Relaxed structures from a DFT study of an ordered monolayer of the aminosilane C16H37NSi (O-H* + R-SiMe2(NMe2) → O-SiMe2R* + HNMe2, R = dodecyl) on Si(111), with one OH on each top Si atom

They can include metastable forms, forms that only their symmetry keeps from distorting, and reference structures, such as a clean host or a free molecule. Many lattices were held, and may come from another functional. Learned potentials proposed many of the starting structures, and made any amorphous part.

A slab (14 H, 7 O and 42 Si atoms), relaxed in rev-vdW-DF2 with the first 21 atoms held:
63
Lattice="-9.6092 9.9862 0 -5.7655 -3.3287 0 0 0 48" pbc="T T F"
H -3.844 -2.219 1
H -9.609 1.11 1
H -5.766 1.11 1
H -1.922 1.11 1
H -11.531 4.439 1
H -7.688 4.439 1
H -9.609 7.768 1
Si -3.844 -2.219 2.495
Si -9.609 1.11 2.495
Si -5.766 1.11 2.495
Si -1.922 1.11 2.495
Si -11.531 4.438 2.495
Si -7.687 4.438 2.495
Si -9.609 7.767 2.495
Si -7.687 0 3.28
Si -3.844 0 3.28
Si 0 0 3.28
Si -9.609 3.329 3.28
Si -5.766 3.329 3.28
Si -11.531 6.657 3.28
Si -7.687 6.657 3.28
Si -5.761 -3.327 5.636
Si -7.683 0.001 5.636
Si -3.84 0.002 5.636
Si -9.605 3.331 5.636
Si -5.761 3.33 5.636
Si -11.526 6.659 5.636
Si -7.683 6.659 5.636
Si -5.764 -1.107 6.43
Si -1.919 -1.106 6.428
Si -7.686 2.222 6.428
Si -3.842 2.223 6.429
Si -13.451 5.551 6.429
Si -9.607 5.551 6.43
Si -5.764 5.551 6.429
Si -5.762 -1.137 8.792
Si -7.684 2.19 8.788
Si -3.839 2.191 8.791
Si -13.449 5.52 8.79
Si -9.605 5.52 8.792
Si -5.762 5.52 8.79
Si -11.526 8.848 8.789
Si -9.608 1.077 9.571
Si -5.765 1.077 9.569
Si -1.92 1.075 9.571
Si -11.53 4.406 9.571
Si -7.685 4.404 9.569
Si -13.45 7.734 9.57
Si -9.607 7.734 9.572
O -1.916 0.942 11.255
O -9.606 0.951 11.255
O -5.764 0.953 11.253
O -11.529 4.276 11.254
O -7.678 4.273 11.253
O -13.445 7.604 11.253
O -9.604 7.608 11.256
H -3.827 -1.537 11.742
H -9.603 1.797 11.742
H -5.773 1.8 11.739
H -1.917 1.787 11.745
H -11.534 5.122 11.743
H -7.676 5.118 11.743
H -9.604 8.455 11.742

A slab (28 C, 74 H, 7 O and 44 Si atoms), relaxed in rev-vdW-DF2 with the first 21 atoms held:
153
Lattice="-9.6092 3.3287 0 -7.6873 -6.6574 0 0 0 48" pbc="T T F"
H -9.609 -5.547 1
H -15.375 -2.219 1
H -11.531 -2.219 1
H -7.688 -2.219 1
H -3.844 -2.219 1
H -9.609 1.11 1
H -5.766 1.11 1
Si -9.609 -5.548 2.495
Si -15.375 -2.219 2.495
Si -11.531 -2.219 2.495
Si -7.687 -2.219 2.495
Si -3.844 -2.219 2.495
Si -9.609 1.11 2.495
Si -5.766 1.11 2.495
Si -13.453 -3.329 3.28
Si -9.609 -3.329 3.28
Si -5.766 -3.329 3.28
Si -11.531 0 3.28
Si -7.687 0 3.28
Si -3.844 0 3.28
Si 0 0 3.28
Si -5.754 -3.357 5.627
Si -9.621 -3.314 5.649
Si -11.533 -0.028 5.649
Si -7.719 0.004 5.632
Si -3.83 0.039 5.619
Si -9.593 3.319 5.626
Si -13.446 -3.316 5.653
Si -5.762 -1.108 6.276
Si -7.7 -4.447 6.395
Si -1.923 -1.12 6.355
Si -7.669 2.216 6.444
Si -11.534 -4.414 6.494
Si -13.451 -1.113 6.513
Si -9.614 -1.116 6.519
Si -5.756 -1.128 8.571
Si -7.71 -4.473 8.739
Si -1.937 -1.139 8.682
Si -7.671 2.208 8.813
Si -11.549 -4.407 8.895
Si -13.465 -1.11 8.922
Si -9.597 -1.128 8.931
Si -9.624 -5.611 9.515
Si -7.582 -2.262 9.489
Si -3.883 -2.164 9.514
Si -5.764 1 9.52
Si -15.431 -2.234 9.612
Si -9.629 1.145 9.554
Si -11.543 -2.193 9.79
O -7.184 -2.433 11.112
O -9.596 -5.932 11.18
O -15.653 -2.256 11.242
O -3.991 -1.939 11.178
O -5.728 0.521 11.161
O -9.705 1.297 11.234
H -4.272 -1.033 11.435
O -11.613 -2.186 11.46
H -6.717 -1.667 11.503
H -10.279 2.035 11.528
H -9.501 -5.177 11.789
H -5.963 1.192 11.836
H -8.794 -0.894 12.459
H -7.626 1.913 12.473
H -12.089 0.658 12.577
H -8.756 -2.638 12.808
Si -15.626 -2.416 12.885
H -13.742 -4.016 12.978
Si -11.088 -1.64 12.968
H -13.914 -0.626 12.999
C -9.234 -1.688 13.08
C -14.822 -4.086 13.22
H -0.679 0.021 13.311
H -8.255 -4.85 13.435
C -11.573 0.128 13.389
H -5.887 -3.39 13.543
C -7.73 -5.8 13.632
H -11.643 -4.806 13.578
C -5.182 -4.238 13.593
H -10.649 0.68 13.63
H -7.219 -0.05 13.857
H -10.073 -4.185 14.087
H -8.994 -1.466 14.134
H -12.224 0.155 14.275
C -11.143 -4.2 14.361
C -11.695 -2.769 14.353
H -12.792 -2.769 14.456
H -14.49 -1.04 14.646
H -5.737 0.505 14.633
C -7.351 1.96 14.611
H -7.612 -5.869 14.727
C -6.838 0.522 14.721
H -8.434 1.957 14.837
H -3.679 -0.24 14.866
H -7.23 -2.149 15.129
H -11.324 -2.24 15.258
H -14.569 -4.069 15.395
H -2.072 0.229 15.412
C -11.273 -4.907 15.714
C -3.142 0.287 15.681
H -3.597 -2.375 16.03
C -6.868 -1.655 16.05
H -5.767 -1.742 16.017
C -7.27 -0.182 16.008
H -12.322 -4.847 16.062
H -8.372 -0.102 16.105
H -7.62 -4.285 16.199
H -10.677 -4.353 16.467
H -11.58 1.257 16.643
C -3.044 -1.949 16.89
H -6.854 0.351 16.885
H -6.046 -4.087 16.976
C -3.379 -0.461 16.993
C -7.133 -3.927 17.126
H -13.193 -1.302 17.069
H -0.161 0.038 17.166
C -7.404 -2.429 17.257
H -8.496 -2.259 17.349
H -4.438 -0.346 17.293
H -15.838 -3.066 17.837
H -11.605 -1.062 17.809
H -2.784 0.004 17.803
C -12.691 -0.923 17.982
C -7.306 -6.275 18.069
H -13.356 -3.623 18.09
C -3.385 -2.76 18.138
H -9.801 0.987 18.09
H -6.953 -2.038 18.191
C -7.601 -4.79 18.297
H -4.461 -2.631 18.37
H -8.688 -4.647 18.456
H -8.171 1.267 18.699
H -11.771 -3.421 18.844
C -12.854 -3.261 19.01
H -2.836 -2.358 19.01
C -9.238 1.335 18.977
H -5.845 0.664 19.132
H -7.107 -4.453 19.229
C -13.128 -1.766 19.18
C -9.584 2.801 19.244
H -14.211 -1.612 19.354
H -1.054 -0.436 19.476
H -9.266 -0.636 19.921
H -4.265 0.875 19.916
C -5.345 1.064 20.031
H -12.618 -1.402 20.092
C -13.316 -4.102 20.201
H -16.736 -3.512 20.15
C -9.515 0.41 20.16
H -14.399 -3.944 20.355
H -10.577 0.443 20.454
H -5.699 0.481 20.896
H -8.919 0.704 21.04
H -12.821 -3.732 21.118

A slab (28 C, 74 H, 7 O and 44 Si atoms), relaxed in rev-vdW-DF2 with the first 21 atoms held:
153
Lattice="-9.6092 9.9862 0 -5.7655 -3.3287 0 0 0 48" pbc="T T F"
H -3.844 -2.219 1
H -9.609 1.11 1
H -5.766 1.11 1
H -1.922 1.11 1
H -11.531 4.439 1
H -7.688 4.439 1
H -9.609 7.768 1
Si -3.844 -2.219 2.495
Si -9.609 1.11 2.495
Si -5.766 1.11 2.495
Si -1.922 1.11 2.495
Si -11.531 4.438 2.495
Si -7.687 4.438 2.495
Si -9.609 7.767 2.495
Si -7.687 0 3.28
Si -3.844 0 3.28
Si 0 0 3.28
Si -9.609 3.329 3.28
Si -5.766 3.329 3.28
Si -11.531 6.657 3.28
Si -7.687 6.657 3.28
Si -5.778 -3.291 5.624
Si -3.851 -0.018 5.645
Si -9.595 3.329 5.643
Si -5.78 3.322 5.644
Si -7.701 6.64 5.622
Si -11.495 6.666 5.629
Si -7.658 0.003 5.652
Si -13.456 5.561 6.282
Si -1.91 -1.097 6.428
Si -3.833 2.219 6.37
Si -5.767 5.559 6.397
Si -5.761 -1.108 6.542
Si -7.699 2.211 6.494
Si -9.607 5.534 6.489
Si -13.459 5.545 8.58
Si -3.831 2.21 8.699
Si -5.79 5.555 8.743
Si -1.894 -1.079 8.79
Si -7.704 2.19 8.891
Si -9.616 5.531 8.885
Si -5.739 -1.136 8.971
Si -11.63 4.451 9.512
Si -13.353 7.678 9.533
Si -9.557 7.808 9.515
Si -9.69 1.065 9.551
Si -5.712 1.138 9.61
Si -7.654 4.432 9.632
Si -1.98 1.121 9.657
O -4.199 4.198 11.222
O -12.016 4.505 11.168
O -13.017 7.273 11.154
O -9.386 7.979 11.187
O -2.263 1.108 11.287
O -5.539 1.281 11.282
O -7.36 4.491 11.265
H -4.97 2.036 11.543
H -5.078 4.538 11.501
H -12.133 5.44 11.464
H -8.452 7.882 11.477
H -12.704 7.999 11.732
H -9.61 6.022 12.42
H -5.688 -0.729 12.525
H -5.134 -2.428 12.648
H -8.553 2.053 12.676
H -10.209 4.399 12.739
H -10.914 8.587 12.765
Si -1.816 1.031 12.901
Si -7.801 4.396 12.885
C -5.83 -1.682 13.061
C -9.494 5.162 13.103
H -6.904 2.097 13.332
H -6.343 6.336 13.335
C -1.915 -0.765 13.431
C -7.884 2.596 13.365
H -3.36 2.918 13.396
H -2.957 -1.127 13.476
H -5.477 4.834 13.746
C -6.457 5.34 13.792
H -11.756 6.402 13.758
H -4.803 0.893 13.854
C -2.975 2.06 13.98
H -5.576 -1.516 14.122
H -8.297 2.491 14.383
H -11.114 9.106 14.45
H -11.907 4.799 14.484
C -9.907 5.594 14.522
C -4.13 1.287 14.637
C -11.424 5.785 14.615
H -8.105 -0.823 14.771
H -9.39 6.536 14.792
H -6.705 5.474 14.859
H -13.882 6.742 14.998
H -5.298 3.038 15.111
H -3.736 0.398 15.167
H -6.727 0.935 15.323
H -9.591 4.846 15.277
C -4.951 2.119 15.62
C -11.945 6.42 15.902
C -13.474 6.384 15.963
H -11.588 7.464 15.977
H -13.801 5.327 16.05
H -0.703 0.704 16.249
C -6.169 1.374 16.171
H -8.917 1.312 16.281
H -7.258 3.219 16.399
H -4.306 2.463 16.452
H -5.841 0.518 16.792
H -11.53 5.891 16.779
H -4.246 -1.718 16.964
C -7.112 2.279 16.967
H -5.481 5.094 17.058
C -14.094 7.195 17.101
C -6 -2.979 17.189
C -8.485 1.664 17.238
H -10.065 9.251 17.244
H -9.483 3.573 17.276
H -2.892 0.922 17.528
H -7.905 5.683 17.777
H -8.378 0.761 17.871
C -9.455 2.649 17.888
H -6.639 2.582 17.92
H -11.817 4.06 17.902
C -10.883 2.124 18.041
H -13.631 6.9 18.064
H -6.552 -1.185 18.279
C -6.671 -2.282 18.373
C -2.389 0.695 18.489
H -10.319 6.346 18.547
H -8.406 8.01 18.539
H -2.487 -0.399 18.631
C -11.838 3.187 18.582
H -5.121 4.568 18.707
C -7.52 6.056 18.747
H -5.074 1.04 18.781
H -9.065 2.959 18.877
H -6.151 -2.567 19.309
C -8.432 7.173 19.26
H -3.101 2.509 19.433
H -7.559 5.194 19.442
C -9.878 6.732 19.48
C -3.124 1.418 19.618
H -11.461 3.554 19.556
C -4.577 0.96 19.763
H -10.51 7.566 19.826
H -4.592 -0.114 20.024
H -9.94 5.928 20.232
H -8.017 7.572 20.205
H -5.413 2.825 20.522
H -2.588 1.258 20.574
C -5.37 1.758 20.797
H -6.407 1.394 20.879
H -4.91 1.691 21.795

A slab (14 H, 7 O and 42 Si atoms), relaxed in rev-vdW-DF2 with the first 21 atoms held:
63
Lattice="-9.6092 9.9862 0 -5.7655 -3.3287 0 0 0 48" pbc="T T F"
H -3.844 -2.219 1
H -9.609 1.11 1
H -5.766 1.11 1
H -1.922 1.11 1
H -11.531 4.439 1
H -7.688 4.439 1
H -9.609 7.768 1
Si -3.844 -2.219 2.495
Si -9.609 1.11 2.495
Si -5.766 1.11 2.495
Si -1.922 1.11 2.495
Si -11.531 4.438 2.495
Si -7.687 4.438 2.495
Si -9.609 7.767 2.495
Si -7.687 0 3.28
Si -3.844 0 3.28
Si 0 0 3.28
Si -9.609 3.329 3.28
Si -5.766 3.329 3.28
Si -11.531 6.657 3.28
Si -7.687 6.657 3.28
Si -7.684 0.001 5.635
Si -3.84 0.003 5.635
Si -9.603 3.331 5.636
Si -5.761 3.328 5.635
Si -15.368 6.657 5.635
Si -11.526 6.657 5.637
Si -7.684 6.66 5.637
Si -5.764 -1.108 6.424
Si -1.92 -1.107 6.423
Si -7.685 2.221 6.429
Si -3.842 2.222 6.434
Si -13.45 5.551 6.436
Si -9.606 5.551 6.434
Si -5.764 5.55 6.422
Si -5.761 -1.14 8.783
Si -7.684 2.189 8.79
Si -3.839 2.19 8.798
Si -13.449 5.519 8.8
Si -9.604 5.519 8.798
Si -5.76 5.518 8.78
Si -11.528 8.847 8.781
Si -9.61 1.079 9.571
Si -5.765 1.071 9.569
Si -1.916 1.072 9.568
Si -11.528 4.399 9.57
Si -7.68 4.403 9.57
Si -13.452 7.738 9.569
Si -9.613 7.736 9.572
O -5.767 0.925 11.252
O -1.901 0.93 11.251
O -9.616 0.965 11.255
O -11.523 4.244 11.253
O -7.658 4.274 11.253
O -13.451 7.632 11.254
O -9.631 7.618 11.256
H -3.849 -1.501 11.729
H -9.624 1.816 11.734
H -5.777 1.766 11.748
H -1.858 1.772 11.745
H -7.598 5.117 11.742
H -9.689 8.466 11.737
H -11.518 5.082 11.755
